[r2SCAN ΔSCF] amorphous 3:1:2 indium-gallium-zinc oxide, metal with a share of the trapped electrons at an O vacancy (charge 0) (remark: not checked against measurements; a learned potential made the glass; some sites may ionize in a larger cell; some sites include a lasting rearrangement of the glass): mean In 3d binding energy of the 11 sites bound to 5 O minus that of all In atoms in the defect-free film = -0.31 eV